DFT results

When AlMe3 adsorbed on dried amorphous SiO2, with strained, exposed Si and 1.4 free OH per nm² (coverage 0.69 per nm², intact) is calculated with rev-vdW-DF2//r²SCAN+rVV10 (remark: the same calculation in r2SCAN+rVV10 missed its lab check; partly dissociated, with a bond stretched by over 18%; one small patch, and a learned potential made the glass; counts from the monomer, though the vapour can be largely dimers; the surface is metastable, as it has a lower form; at best metastable, as a reacted form is lower in r2SCAN+rVV10), the adsorption energy (negative if bound) is -1.34 eV.